Q: What does r2SCAN give for AlInN2 (P-4m2) (remark: doubtful: it includes the strain energy of another functional's geometry)?
A: The alloy formation enthalpy from the F-43m parent compounds InN and AlN is 59.82 meV/atom.